orthorhombic In2CrTeO8 in Cmmm, No. 65, (0 1 0) slab, d_slab = 6.9 Å by MS0 (remark: doubtful: it includes the strain energy of another functional's geometry) → surface energy per unit area 0.5 J/m²
Rh4CoNi5 in C2/m, (110) surface, 10.5 Å film by HSE (remark: doubtful: it includes the strain energy of another functional's geometry) → surface energy per unit area 2.1 J/m²
monoclinic Cu2CdIn2Se5 in Cm, No. 8, (0 1 0) slab, d_slab = 8.3 Å by HSE12 (remark: doubtful: it includes the strain energy of another functional's geometry) → surface energy per unit area 0.4 J/m²
TaAuAg in P4/nmm, (110) surface, 8.1 Å film by vdW-DF3-opt2 (remark: doubtful: it includes the strain energy of another functional's geometry) → surface energy per unit area 1.9 J/m²
tetragonal Mg2Ag2In in P4/mbm, No. 127, (1 0 0) slab, d_slab = 3.8 Å by mBEEF (remark: doubtful: it includes the strain energy of another functional's geometry) → surface energy per unit area 0.8 J/m²
monoclinic La8AgGa2 in C2/m, No. 12, (0 1 0) slab, d_slab = 7.7 Å by GGA-PBEsol → surface energy per unit area 0.9 J/m²
orthorhombic TiIrGe in Pnma, No. 62, (0 0 1) slab, d_slab = 14.7 Å by HSE (remark: doubtful: it includes the strain energy of another functional's geometry) → surface energy per unit area 2.3 J/m²
monoclinic gold in C2/m, No. 12, (1 1 0) slab, d_slab = 9.9 Å by rMS-RPBEl (remark: doubtful: it includes the strain energy of another functional's geometry) → surface energy per unit area 0.7 J/m² [lab value: Au (Fm-3m): mean surface energy = 1.4 J/m² (solid-vapor)]